Calculated properties

formula & symmetry & method & remark & result \\
\hline
δ-elemental gallium & - & r2SCAN meta-GGA & - & states at the Fermi level 0.34 per eV per atom \\
HfNbO4 & P21/c, No. 14 & r2SCAN meta-GGA & - & mean Bader charge (Hf) 2.74 e; mean Bader charge (Nb) 2.54 e; mean Bader charge (O) -1.32 e \\
Cu$_2$Eu & Imma & r2SCAN meta-GGA & - & volume 19.1 Å³ per atom \\
As$_2$SSe$_2$ & R-3m & r2SCAN+rVV10 shifted to the HSE06 gap & - & calculated onset above band gap 0.21 eV; onset of direct absorption at 10 per μm 1.39 eV; direct absorption at 589 nm 63 per μm; efficiency of an ideal solar cell 0.5 μm thick by direct absorption 24.7 % \\
H$_8$O$_8$PbSr$_2$ & P2$_1$/c & r2SCAN meta-GGA & - & nearest neighbours (O–H) 0.96 Å; nearest neighbours (Pb–O) 2.16 Å; nearest neighbours (Sr–O) 2.51 Å \\
C$_{14}$H$_6$K$_2$O$_{18}$Tb$_2$ & P-1 & r2SCAN+rVV10 & - & electrons per atom (filled shells, C 2p) 2.3; band centre from the valence band top (filled shells, C 2p) -5.38 eV; electrons per atom (filled shells, O 2p) 4.7; band centre from the valence band top (filled shells, O 2p) -3.17 eV \\
AuGa$_8$Zn$_2$ & C2/m & r2SCAN meta-GGA & - & field gradient Vzz (Zn) 5.18 ×10²¹ V/m²; field gradient's asymmetry (Zn) 0.54; quadrupole coupling size (Zn) 15.3 MHz; highest NQR line (Zn) 4.36 MHz \\
AlNbY & P4/nmm & r2SCAN meta-GGA & - & colour CIELAB (L*) 76; colour CIELAB (a*) 1; colour CIELAB (b*) 1; colour CIELAB (C*) 2 \\
STe$_2$Y$_3$ & C2/m & r2SCAN+rVV10 & - & reflectance (450 nm) 21 %; reflectance (550 nm) 35 %; reflectance (633 nm) 49 %; reflectance (650 nm) 52 % \\
NaYSiS4 & P21 & r2SCAN shifted to the HSE06 gap & - & refractive index at long wavelengths 2.19; electronic permittivity 4.78; refractive index at 589 nm 2.27; birefringence at long wavelengths 0.086; birefringence at 589 nm 0.102; Abbe number 20 \\
γ-zirconium monohydride & P4$_2$/mmc & r2SCAN meta-GGA & - & resistivity times mean free path along worst axis 20.5 ×10⁻¹⁶ Ω m² \\
AlFe$_2$La & Pmma & r2SCAN meta-GGA & - & resistivity times mean free path along worst axis 77.2 ×10⁻¹⁶ Ω m² \\
AgCoF$_6$Ru & P-31c & r2SCAN+U & - & nearest neighbours (Ru–F) 2.01 Å; nearest neighbours (Co–F) 2.05 Å; nearest neighbours (Ag–F) 2.44 Å \\
Fr$_4$PtS & P4/mmm & r2SCAN shifted to the HSE06 gap+SOC & - & refractive index at 589 nm (across c) 2.44; refractive index at 589 nm (along c) 2.47 \\
Br$_8$CrKSn$_2$ & P-1 & r2SCAN+U+rVV10 & - & electron effective mass 2.50 electron masses \\
In$_2$Ni$_8$Sb & C2/m & r2SCAN meta-GGA & - & states at the Fermi level 0.82 per eV per atom \\
Mg6Ir2Zn & P42/mnm & r2SCAN meta-GGA & - & mean Bader charge (Mg) 1.50 e; mean Bader charge (Ir) -4.12 e; mean Bader charge (Zn) -0.75 e \\
AgIn$_3$Sc$_4$ & P4/mmm & r2SCAN meta-GGA & - & nearest neighbours (Sc–Ag) 2.94 Å; nearest neighbours (Sc–In) 3.09 Å \\
cerium orthophosphate & P2$_1$/c & r2SCAN+U & - & magnetic moment 0.17 μB per atom \\
Au$_6$Cu$_5$Ni & Immm & r2SCAN meta-GGA & - & mean Bader basin volume (Ni) 11.0 Å³; mean Bader basin volume (Cu) 10.9 Å³; mean Bader basin volume (Au) 17.9 Å³ \\
SnTiV$_2$ & P4$_2$/mmc & r2SCAN meta-GGA & - & unscreened plasma energy of free electrons 1.79 eV; lowest plasmon 17.25 eV; sunlight absorbed by an opaque piece 44 %; daylight through a 10 nm film 20 %; mean interband ε2 from 800 to 2500 nm 36 \\
B$_4$DyOs & Pbam & r2SCAN meta-GGA & - & interband ε2 (0.5 eV) 34; interband ε2 (0.75 eV) 23; interband ε2 (1 eV) 18; interband ε2 (1.25 eV) 17; interband ε2 (1.5 eV) 14; interband ε2 (2 eV) 11 \\
cesium magnesium ferrocyanide & Fm-3m & r2SCAN meta-GGA & - & energy above hull 0.0 meV/atom; cohesive energy 5.55 eV/atom; density 2.98 g/cm³ \\
Mg2SiSe4 & Pnma & r2SCAN meta-GGA & - & electron density of states mass 0.59 m_e; effective density of conduction states at 300 K 1.1e+19 per cm³; distance to the next conduction band 0.24 eV; hole mass 0.93 m_e; hole density of states mass 0.93 m_e; effective density of valence states at 300 K 2.3e+19 per cm³ \\
LaIrGa & P-62m & r2SCAN meta-GGA & - & field gradient Vzz (La) 9.85 ×10²¹ V/m²; field gradient's asymmetry (La) 0.77; quadrupole coupling size (La) 49.1 MHz; highest NQR line (La) 9.85 MHz; field gradient Vzz (Ga) -5.71 ×10²¹ V/m²; field gradient's asymmetry (Ga) 0.86 \\
BaVMo2O8 & P-3m1 & r2SCAN+U & - & energy above hull 93 meV/atom; density 4.16 g/cm³ \\
Rh$_2$ScSi & I4/mmm & r2SCAN meta-GGA & - & absorption of a small sphere in water (400 to 700 nm) 14 μm²/μm³; absorption of a small sphere in water (700 to 1350 nm) 4.2 μm²/μm³ \\
Br$_4$F$_2$Tl$_2$V & I4/mmm & r2SCAN+U+rVV10 & - & mean spins with what they induce (V) 1 μB \\
RaCoCl4 & I41/amd & r2SCAN+U+rVV10 shifted to the HSE06 gap & - & refractive index at long wavelengths 1.65; electronic permittivity 2.73; refractive index at 589 nm 1.67; birefringence at long wavelengths 0.028; birefringence at 589 nm 0.031; Abbe number 41 \\
AmCuSe$_2$ & P3m1 & r2SCAN meta-GGA & - & volume 24.0 Å³ per atom \\
Na$_3$Nd$_2$S$_6$Y & C2/m & HSE06 hybrid DFT & 4f levels left out & calculated band gap 3.14 eV \\
Al$_5$La$_2$Zn$_3$ & Ibam & r2SCAN meta-GGA & - & shear modulus 50.5 GPa; Young's modulus 125 GPa; Poisson ratio 0.23; density 5.03 g/cm³; hydrostatic bulk modulus 78.0 GPa; universal anisotropy index 0.61 \\